First-principles data

Crystal, Space group, Functional, Polycrystalline longitudinal sound velocity [km s⁻¹], "Speed of sound (shear waves, polycrystal) [km s⁻¹]", Elastic Debye temperature θD [K], experiment
Si3As4, P-43m, r2SCAN, 5.501, 3.308, 391.0, -
zincblende gallium arsenide, #216, PBE, 4.730, 2.813, 322.6, "longitudinal speed of sound 5.24 km/s, transverse speed of sound 3.35 km/s (single crystal, 300 K, piezoelectrically active shear mode), Debye temperature 360 K (300 K)"